PuF3 (P63/mmc): calculated and measured properties

Lattice constant a: calculated: PBEsol 4.07 Å | lab: 4.095 Å (LaF3 type (tysonite))
Lattice constant c: calculated: PBEsol 7.11 Å | lab: 7.254 Å (LaF3 type (tysonite)); 7.255 Å
Density: calculated: r2SCAN+U 9.53 g/cm³; PBEsol 9.8 g/cm³; r2SCAN 9.57 g/cm³ | lab: 9.488 g/cm³